1. NiPd (R-3m): GGA-PBEsol D(E) averaged from about 0.2 eV below to about 0.2 eV above EF 1.675 states/eV per atom, average Fermi velocity 2.799 10⁵ m/s, spin polarization near the Fermi level -77.71 %, largest single-site spin moment (m_max) 0.849 μ_B